[HSE] SnHfSe3 (space group P21/m), sheet, 1 layer: electron affinity = 4.62 eV
[SevenNet-0 (machine-learned potential)] Ti₄InGeC₂ (space group P6̄m2): shear modulus (Hill average) = 58.74 GPa, Young's modulus (Hill average) = 154.0 GPa, elastic constant C11 = 218.6 GPa, elastic constant C12 = 104.4 GPa, elastic constant C13 = 92.29 GPa, elastic constant C33 = 205.8 GPa
[r²SCAN+rVV10] Zr₅Ag (space group P4/mmm), Hᵢ[0] center, 24-atom cell: density of states within about 0.4 eV of the Fermi level = 0.974 states/eV per atom
[r²SCAN] Ra₂Na₃AgSi₂S₈ (space group P2): formation energy = -1.40 eV per atom
[HISS] Ta₂SnO₆ (space group C2/c), Fe(Sn) center, 1 in 4: theoretical widest gap near the Fermi level = 3.516 eV, theoretical gap between filled and empty levels = 3.516 eV, net spin moment of the cell = 4 μB, largest spin moment on one atom = 3.516 μB
[MS-B86bl] wolframite-type MgMoO₄ (space group P2/c), Ga(Mg) center, 1 in 4: net spin moment of the cell = 1 μB, largest spin moment on one atom = 0.485 μB
[rVV10] HgInCl (space group I4/mmm), Zn(Hg) center, 25% Zn (remark: doubtful: the k-mesh, or the interpolation on it, may be too coarse): density of states within about 0.4 eV of the Fermi level = 0.084 states/eV per atom
[HISS] Ti3Fe (space group Pm-3n): density of states within about 0.4 eV of the Fermi level = 0.845 states/eV per atom
[HSE] titanite-type CaGe₂O₅ (space group C2/c), K(Ca) center, 1 in 4: lattice constant a = 6.664 Å, lattice constant b = 8.812 Å, lattice constant c = 7.063 Å, mean distance from the doped site to its 7 nearest neighbours = 2.606 Å, change in volume per atom = 2.865 %
[mBEEF] BiSeBr, 2D sheet (remark: doubtful): electron affinity = 5.10 eV
[SevenNet-l3i5 (machine-learned potential)] Nb₂WCo₄Cu (space group Pmmm): volume = 13.1 Å³ per atom
[r²SCAN] NaBGeO₄ (space group I4̄), (100) face, 7.2 Å film: ionization potential = 5.28 eV
[SCAN] ordered Mg₀.₂₅Cd₀.₇₅Te₀.₅Se₀.₅ (space group Cmm2): volume = 31.0 Å³ per atom
[GGA-PBEsol] Ca₄Au₅Si₃ (space group Cm), Sn(Si) center (site 3 of 3), 1 in 9: density of states within about 0.4 eV of the Fermi level = 0.341 states/eV per atom
[PET-OMAD-S (machine-learned potential)] CaGaI₃ (space group C2/m), (110) face, 6.5 Å film: surface energy = 0.16 J/m²
[r²SCAN] TaIr (space group Pmma): formation energy = -0.64 eV per atom